First-principles data

Sc$_3$MgPt$_2$ [No. 26] by DFT-r2SCAN → Mg-site V$_{zz}$ -0.30 ×10²¹ V/m², electric field gradient asymmetry η at the magnesium nucleus 0.73, Mg quadrupolar coupling constant C$_Q$ (absolute value) 1.45 MHz, maximum magnesium nuclear quadrupole resonance (NQR) frequency 0.402 MHz